DFT results

Calculations on an F atom (bonded to C; accepting an H bond from O; one of 2 alike) of intact adsorbed CF2 on hydroxylated α-Al2O3(0001), with 15.3 bridging OH per nm² (coverage 0.73 per nm²) with HSE06 ΔSCF on r2SCAN+rVV10 geometries (remark: not checked against measurements) yield a core-level F 1s binding-energy shift (relative to F bonded to C in gaseous CF2) of -4.93 eV.
Calculations on an F atom (bonded to 3 Mo of the surface; one of 2 alike) of reacted XeF2 (split into Xe (with no bond to the surface) and 2 × F (on Mo)) on Mo(110)-(2×1) with 0.5 ML of O in threefold hollow sites (surface concentration Γ = 0.89 nm⁻²) with RPBE ΔSCF on r2SCAN+rVV10 geometries (remark: not checked against measurements; other products may be lower) yield a core-level F 1s binding-energy shift (relative to F bonded to Xe in gaseous XeF2, after adding the adsorbate-free surface's work function) of -2.05 eV.
With RPBE ΔSCF on r2SCAN+rVV10 geometries, we obtain for an F atom (bonded to 3 Ru of the surface; one of 2 alike) of reacted XeF2 (split into Xe (on Ru) and 2 × F (on Ru)) on bare Ru(0001) (coverage 0.99 per nm²) (remark: not checked against measurements; other products may be lower) a core-level F 1s binding-energy shift (relative to F bonded to Xe in gaseous XeF2, after adding the adsorbate-free surface's work function) of -3.24 eV.
Calculations on an F atom (bonded to Zr of the surface; accepting an H bond from O; one of 2 alike) of reacted ClF3 (split into ClF (on O) and 2 × F (on Zr)) on hydroxylated m-ZrO2(-111) at a bridging OH coverage of 4.5 nm⁻² (surface concentration Γ = 0.75 nm⁻²) with r2SCAN ΔSCF on r2SCAN+rVV10 geometries (remark: not checked against measurements; other products may be lower) yield a core-level F 1s binding-energy shift (relative to F bonded to Cl in gaseous ClF3, the mean over its unlike such atoms) of -4.57 eV, an initial-state part of the F 1s shift (relative to F bonded to Cl in gaseous ClF3, the mean over its unlike such atoms) of -3.21 eV and a final-state (screening) part of the F 1s shift (relative to F bonded to Cl in gaseous ClF3, the mean over its unlike such atoms) of -1.36 eV.
With RPBE ΔSCF on r2SCAN+rVV10 geometries, we obtain for an F atom (bonded to Mo, and to Cu of the surface; one of 3 alike) of intact adsorbed MoF6 on Cu(111) (clean surface) (surface concentration Γ = 1.14 nm⁻²) (remark: not checked against measurements) a core-level F 1s binding-energy shift (relative to F bonded to Mo in gaseous MoF6, after adding the adsorbate-free surface's work function) of -4.62 eV.
With PBEsol ΔSCF on r2SCAN+rVV10 geometries, we obtain for an F atom (bonded to C; F-C 1.35 Å; one of 5 alike) of intact adsorbed hexafluorobutadiene on bare a-InGaZnO4 (surface concentration Γ = 0.86 nm⁻²) (remark: not checked against measurements; one small patch, and a learned potential made the glass; a bond of the surface opens) a core-level F 1s binding-energy shift (relative to F bonded to C in gaseous C4F6, 1.31 Å from its heavy neighbour) of -2.30 eV.
Calculations on an F atom (in CH2F; bonded to C) of reacted CH2F2 (split into CH2F (on Si) and F (on Si)) on clean (010)-oriented NiSi surface (Pnma convention, b shorter than a and c) (surface concentration Γ = 0.89 nm⁻²) with RPBE ΔSCF on r2SCAN+rVV10 geometries (remark: not checked against measurements; the thin slab distorts; the surface is metastable, as it has a lower form; other products may be lower) yield a core-level F 1s binding-energy shift (relative to F bonded to C in gaseous CH2F2, after adding the adsorbate-free surface's work function) of -3.64 eV.
Calculations on an F atom (bonded to Mo, and to Ir of the surface; one of 2 alike) of intact adsorbed MoF6 on Ir(111) surface with a 1/4 ML (2×2) oxygen overlayer in fcc hollow sites (surface concentration Γ = 0.98 nm⁻²) with r2SCAN ΔSCF on r2SCAN+rVV10 geometries (remark: not checked against measurements; partly dissociated, with a bond stretched by over 18%; a bond of the surface opens) yield a core-level F 1s binding-energy shift (relative to F bonded to Mo in gaseous MoF6, after adding the adsorbate-free surface's work function) of -4.58 eV, an initial-state part of the F 1s shift (relative to F bonded to Mo in gaseous MoF6, after adding the adsorbate-free surface's work function) of -1.88 eV and a final-state (screening) part of the F 1s shift (relative to F bonded to Mo in gaseous MoF6, after adding the adsorbate-free surface's work function) of -2.70 eV.
Calculations on an F atom (in C4HF5; bonded to C; F-C 1.39 Å; one of 3 alike) of reacted hexafluorobutadiene (split into C4HF5 (with H from the slab, on N) and F (with no bond to the surface)) on AlN(0001), with NH2 on three in four of the top Al atoms and NH3 on the rest (coverage 1.00 per nm²) with r2SCAN ΔSCF on r2SCAN+rVV10 geometries (remark: not checked against measurements; the slab has an unscreened polarization field; other products may be lower) yield a core-level F 1s binding-energy shift (relative to F bonded to C in gaseous C4F6, 1.31 Å from its heavy neighbour) of -4.59 eV, an initial-state part of the F 1s shift (relative to F bonded to C in gaseous C4F6, 1.31 Å from its heavy neighbour) of -3.09 eV and a final-state (screening) part of the F 1s shift (relative to F bonded to C in gaseous C4F6, 1.31 Å from its heavy neighbour) of -1.50 eV.
With RPBE ΔSCF on r2SCAN+rVV10 geometries, we obtain for an F atom (in F4Mo; bonded to Mo; one of 2 alike) of reacted MoF6 (split into F4Mo (on Si and Ti) and 2 × F (on Ti)) on bare C54-phase TiSi2(001) (surface concentration Γ = 0.64 nm⁻²) (remark: not checked against measurements; the thin slab distorts; the surface is metastable, as it has a lower form; other products may be lower) a core-level F 1s binding-energy shift (relative to F bonded to Mo in gaseous MoF6, after adding the adsorbate-free surface's work function) of -5.48 eV.
With PBEsol ΔSCF on r2SCAN+rVV10 geometries, we obtain for an F atom (in BF2; bonded to B; one of 2 alike) of reacted BF3 (split into BF2 (on O) and F (on Si)) on dehydrated amorphous SiO2 surface exposing strained silicon atoms and bearing 1.4 free OH groups per square nanometer (surface concentration Γ = 0.69 nm⁻²) (remark: not checked against measurements; one small patch, and a learned potential made the glass; the surface is metastable, as it has a lower form; other products may be lower) a core-level F 1s binding-energy shift (relative to F bonded to B in gaseous BF3) of -1.46 eV.
Calculations on an F atom (bonded to W; F-W 1.85 Å) of intact adsorbed WF6 on bare NiAl(110) (coverage 1.08 per nm²) with RPBE ΔSCF on r2SCAN+rVV10 geometries (remark: not checked against measurements; partly dissociated, with a bond stretched by over 18%; may be in another magnetic state; at best metastable, as a reacted form is lower) yield a core-level F 1s binding-energy shift (relative to F bonded to W in gaseous WF6, after adding the adsorbate-free surface's work function) of -4.07 eV.
With PBEsol ΔSCF on r2SCAN+rVV10 geometries, we obtain for an F atom (bonded to Hf of the surface; accepting an H bond from O; one of 2 alike) of reacted F2 (split into 2 × F (on Hf)) on hydroxyl-covered monoclinic HfO2(-111) with OH densities of 2.3 nm⁻² (terminal) and 2.3 nm⁻² (bridging) (surface concentration Γ = 0.76 nm⁻²) (remark: not checked against measurements; other products may be lower) a core-level F 1s binding-energy shift (relative to F bonded to F in gaseous F2) of -7.60 eV.
Calculations on an F atom (bonded to Al of the surface) of reacted XeF2 (split into Xe (on Ru), F (on Al) and F (on Al and Ru)) on clean RuAl(110) (surface concentration Γ = 1.00 nm⁻²) with r2SCAN ΔSCF on r2SCAN+rVV10 geometries (remark: not checked against measurements; other products may be lower) yield a core-level F 1s binding-energy shift (relative to F bonded to Xe in gaseous XeF2, after adding the adsorbate-free surface's work function) of -2.51 eV, an initial-state part of the F 1s shift (relative to F bonded to Xe in gaseous XeF2, after adding the adsorbate-free surface's work function) of 0.05 eV and a final-state (screening) part of the F 1s shift (relative to F bonded to Xe in gaseous XeF2, after adding the adsorbate-free surface's work function) of -2.56 eV.
With r2SCAN ΔSCF, we obtain for a Si_{C}-F_{i} pair in 4H-silicon carbide (4H polytype, charge -1, on the C site with 4 Si at 1.88 to 1.90 Å, atom: F with 4 Si at 1.86 to 2.23 Å and 5 C at 2.28 to 2.36 Å, part of the defect) (remark: such values missed their lab check, which had only other elements) a core-level F 1s binding-energy shift (relative to F on C's site at charge +1) of -3.08 eV, an initial-state part of the F 1s shift (relative to F on C's site at charge +1) of -2.98 eV and a final-state (screening) part of the F 1s shift (relative to F on C's site at charge +1) of -0.10 eV.
Calculations on an F atom (bonded to Si of the surface) of reacted CF3 (split into CF2 (on Co and Si) and F (on Si)) on bare CoSi2(111), ending in a Si-Co-Si trilayer (coverage 0.91 per nm²) with RPBE ΔSCF on r2SCAN+rVV10 geometries (remark: not checked against measurements; other products may be lower) yield a core-level F 1s binding-energy shift (relative to F bonded to H in gaseous HF, after adding the adsorbate-free surface's work function) of -4.70 eV.